DFT results

r2SCAN+rVV10 run on Br8Ga2Mg (space group P-3) finished: mean atomic volume = 32.1 Å3/atom